{"formula": "Cu in place of one Ru atom 0.7 Å below the Ru(10-10) surface", "xc": "BEEF-vdW on rescaled rev-vdW-DF2 geometries", "remark": "the same calculation in rev-vdW-DF2 missed its lab check on pure metals", "formation energy of substitutional Cu on the Ru site (referenced to the elemental solids) [eV]": 0.20, "energy of segregation from the corresponding site 4.6 Å deep to this site (negative if favorable) [eV]": -0.62}
{"formula": "free-standing (100) slab of polar orthorhombic (Pca21) Hf0.5Zr0.5O2 with 6 cation layers", "case": "polar axis c, Hf and Zr in alternate planes, 1×2 cell, bare, doped with 1 Ti for Hf per 51 Å² cell, dopants in the second cation layer at the face with the lower vacuum level before doping", "xc": "r2SCAN+rVV10", "remark": "not checked against measurements", "mean CN_eff(Ti)": 5.2, "mean distance from Ti to its bonded neighbours [Å]": 1.948, "mean Bader charge qB of titanium [e]": 2.33, "bond-vector change averaged over bonds far from the dopants [Å]": 0.01}
{"formula": "vapor-phase elimination of atomic Cl from CoCl2(NH2) to give CoCl(NH2)", "xc": "CCSD(T)//ωB97X-D3(BJ)", "remark": "not checked against measurements", "bond dissociation energy (BDE) at 0 K [eV]": 2.25}
{"formula": "orthorhombic PtYGe", "sg": "Pnma, orthorhombic", "case": "relaxed using the r2SCAN functional, b the shortest axis and c the longest", "xc": "LAK + Boltzmann transport with a constant mean free path", "remark": "the same calculation in r2SCAN missed its lab check; a component's sign depends on the scattering that is assumed; so anisotropic that a polycrystal's value can lie far from the mean", "ordinary RH at 295 K (H ∥ a, low-field limit, negative if electron-like) [×10⁻¹⁰ m³/C]": 4.02, "295 K ordinary Hall coeff. (low field, B along b, − for electrons, + for holes) [×10⁻¹⁰ m³/C]": 0.201, "ordinary part of the weak-field Hall coefficient at 295 K for H//c (RH < 0 if electron-like) [×10⁻¹⁰ m³/C]": 2.79, "ordinary ⟨RH⟩ (295 K, B → 0, orientation average) [×10⁻¹⁰ m³/C]": 2.34}